DFT results

Q: What does PBEsol + dilute-defect thermodynamics with r²SCAN vibrations give for the vacancy in Ir (space group Fm-3m) (remark: the same calculation in r2SCAN missed its lab check on diffusion in compounds, but not in pure metals)?
A: The log10 of the equilibrium defect concentration per lattice site at 400 °C is -13.0.

Task: estimate the RPBE + dilute-defect thermodynamics with r²SCAN vibrations result for a Si self-interstitial in NiSi (space group Pnma) (interstitial void site, not a split interstitial, lowest-energy configuration found) (remark: not checked against measurements).
Answer: log10 of the equilibrium defect concentration per lattice site at 400 °C in the stoichiometric crystal -21.3, log10 of the equilibrium defect site fraction (per lattice site) at 400 °C, 0.2 at.% Ni excess -25.9 and log10 of the equilibrium defect site fraction (per lattice site) at 400 °C, 0.2 at.% Si excess -16.0

Q: What does RPBE + dilute-defect thermodynamics with r²SCAN vibrations give for an Al self-interstitial in ScAl2 (space group Fd-3m) (Al–Sc dumbbell centred on a Sc lattice site, axis close to ⟨1-11⟩) (remark: not checked against measurements)?
A: The log10 of the equilibrium defect concentration per lattice site at 400 °C in the stoichiometric crystal is -24.0, the log10 of the equilibrium defect site fraction (per lattice site) at 400 °C, 0.2 at.% Al excess is -21.9 and the log10 of the equilibrium defect site fraction (per lattice site) at 400 °C, 0.2 at.% Sc excess is -26.2.

Task: estimate the r²SCAN + dilute-defect thermodynamics with r²SCAN vibrations result for a Si self-interstitial in Pt2Si (space group I4/mmm) (interstitial void site, not a split interstitial, lowest-energy configuration found) (remark: not checked against measurements).
Answer: log10 of the equilibrium defect concentration per lattice site at 400 °C in the stoichiometric crystal -21.3, log10 of the equilibrium defect site fraction (per lattice site) at 400 °C, 0.2 at.% Pt excess -28.1 and log10 of the equilibrium defect site fraction (per lattice site) at 400 °C, 0.2 at.% Si excess -9.3

Task: estimate the RPBE + dilute-defect thermodynamics with r²SCAN vibrations result for antisite–interstitial pair (Nb_Al + Al_i) in NbAl3 (space group I4/mmm) (lowest-energy structure identified, Al3Ti-type (D0_22) host) (remark: not checked against measurements).
Answer: log10 of the equilibrium defect concentration per lattice site at 400 °C in the stoichiometric crystal -39.7, log10 of the equilibrium defect site fraction (per lattice site) at 400 °C, 0.2 at.% Al excess -48.6 and log10 of the equilibrium defect site fraction (per lattice site) at 400 °C, 0.2 at.% Nb excess -32.9

Task: estimate the PBEsol + dilute-defect thermodynamics with r²SCAN vibrations result for a vacant Ca site in CaSi2 (space group R-3m) (remark: the same calculation in r2SCAN missed its lab check on diffusion in compounds).
Answer: log10 of the equilibrium defect concentration per lattice site at 400 °C in the stoichiometric crystal -7.6, log10 of the equilibrium defect site fraction (per lattice site) at 400 °C, 0.2 at.% Ca excess -17.5 and log10 of the equilibrium defect site fraction (per lattice site) at 400 °C, 0.2 at.% Si excess -4.0

Q: What does r²SCAN + dilute-defect thermodynamics with r²SCAN vibrations give for antisite Si on the Lu sublattice in LuSi (space group Cmcm) (remark: not checked against measurements)?
A: The log10 of the equilibrium defect concentration per lattice site at 400 °C in the stoichiometric crystal is -19.8, the log10 of the equilibrium defect site fraction (per lattice site) at 400 °C, 0.2 at.% Lu excess is -45.2 and the log10 of the equilibrium defect site fraction (per lattice site) at 400 °C, 0.2 at.% Si excess is -2.7.

Task: estimate the r²SCAN + dilute-defect thermodynamics with r²SCAN vibrations result for a vacant vanadium site in VAl3 (space group I4/mmm) (Al3Ti-type structure) (remark: this method missed its lab check on diffusion in compounds; uses lower magnetic states in which it wasn't relaxed).
Answer: log10 of the equilibrium defect concentration per lattice site at 400 °C in the stoichiometric crystal -9.7, log10 of the equilibrium defect site fraction (per lattice site) at 400 °C, 0.2 at.% Al excess -2.6 and log10 of the equilibrium defect site fraction (per lattice site) at 400 °C, 0.2 at.% V excess -15.0

Q: What does r²SCAN + dilute-defect thermodynamics with r²SCAN vibrations give for a vacant Zr site in ZrAl3 (space group I4/mmm) (D0_23 structure) (remark: this method missed its lab check on diffusion in compounds)?
A: The log10 of the equilibrium defect concentration per lattice site at 400 °C in the stoichiometric crystal is -11.8, the log10 of the equilibrium defect site fraction (per lattice site) at 400 °C, 0.2 at.% Al excess is -3.1 and the log10 of the equilibrium defect site fraction (per lattice site) at 400 °C, 0.2 at.% Zr excess is -18.8.

Q: What does RPBE + dilute-defect thermodynamics with r²SCAN vibrations give for interstitial Si in Zr2Si (space group I4/mcm) (in an open site, not as a dumbbell, lowest such form found) (remark: not checked against measurements)?
A: The log10 of the equilibrium defect concentration per lattice site at 400 °C in the stoichiometric crystal is -25.9, the log10 of the equilibrium defect site fraction (per lattice site) at 400 °C, 0.2 at.% Si excess is -16.7 and the log10 of the equilibrium defect site fraction (per lattice site) at 400 °C, 0.2 at.% Zr excess is -38.4.

Task: estimate the r²SCAN + dilute-defect thermodynamics with r²SCAN vibrations result for a vacant Al site in TiAl2 (space group Cmmm) (site of multiplicity 4 and symmetry m2m, with the a axis shorter than b) (remark: this method missed its lab check on diffusion in compounds; uses lower magnetic states in which it wasn't relaxed).
Answer: log10 of the equilibrium defect concentration per lattice site at 400 °C in the stoichiometric crystal -17.6, log10 of the equilibrium defect site fraction (per lattice site) at 400 °C, 0.2 at.% Al excess -19.5 and log10 of the equilibrium defect site fraction (per lattice site) at 400 °C, 0.2 at.% Ti excess -15.7

Task: estimate the PBEsol + dilute-defect thermodynamics with r²SCAN vibrations result for an Al self-interstitial in AlMo3 (space group Pm-3n) (interstitial void site, not a split interstitial, lowest-energy configuration found) (remark: not checked against measurements).
Answer: log10 of the equilibrium defect concentration per lattice site at 400 °C in the stoichiometric crystal -48.8, log10 of the equilibrium defect site fraction (per lattice site) at 400 °C, 0.2 at.% Al excess -43.8 and log10 of the equilibrium defect site fraction (per lattice site) at 400 °C, 0.2 at.% Mo excess -53.7

Task: estimate the r²SCAN + dilute-defect thermodynamics with r²SCAN vibrations result for antisite Lu on the Al sublattice in LuAl3 (space group Pm-3m) (remark: not checked against measurements).
Answer: log10 of the equilibrium defect concentration per lattice site at 400 °C in the stoichiometric crystal -14.7, log10 of the equilibrium defect site fraction (per lattice site) at 400 °C, 0.2 at.% Al excess -24.2 and log10 of the equilibrium defect site fraction (per lattice site) at 400 °C, 0.2 at.% Lu excess -2.7

Task: estimate the r²SCAN + dilute-defect thermodynamics with r²SCAN vibrations result for antisite Si on the Nb sublattice in NbSi2 (space group P6222) (remark: not checked against measurements).
Answer: log10 of the equilibrium defect concentration per lattice site at 400 °C in the stoichiometric crystal -23.3, log10 of the equilibrium defect site fraction (per lattice site) at 400 °C, 0.2 at.% Nb excess -45.3 and log10 of the equilibrium defect site fraction (per lattice site) at 400 °C, 0.2 at.% Si excess -2.7

Task: estimate the RPBE + dilute-defect thermodynamics with r²SCAN vibrations result for a Rh self-interstitial in Rh2Si (space group Pnma) (rhodium split-interstitial pair centered on an rhodium lattice site, approx. ⟨010⟩-oriented) (remark: not checked against measurements).
Answer: log10 of the equilibrium defect concentration per lattice site at 400 °C in the stoichiometric crystal -25.6, log10 of the equilibrium defect site fraction (per lattice site) at 400 °C, 0.2 at.% Rh excess -23.2 and log10 of the equilibrium defect site fraction (per lattice site) at 400 °C, 0.2 at.% Si excess -30.3

Q: What does r²SCAN + dilute-defect thermodynamics with r²SCAN vibrations give for a Si self-interstitial in TiSi2 (space group Fddd) (lowest-energy non-dumbbell interstitial found, in an open site, a < b < c setting) (remark: not checked against measurements)?
A: The log10 of the equilibrium defect concentration per lattice site at 400 °C in the stoichiometric crystal is -16.3, the log10 of the equilibrium defect site fraction (per lattice site) at 400 °C, 0.2 at.% Si excess is -10.3 and the log10 of the equilibrium defect site fraction (per lattice site) at 400 °C, 0.2 at.% Ti excess is -20.9.